Computed values

Calculations on an isolated Co adatom on Al(111) with 25% Mg in the top layer with RPBE (remark: the same calculation in r2SCAN+rVV10 missed its lab check on metal adatoms; the adatom is metastable, as it's lower once it enters or rearranges the surface; functionals disagree on its spin; the added element's arrangement is assumed) yield an adatom binding energy relative to the free atom (negative = bound) of -3.331 eV.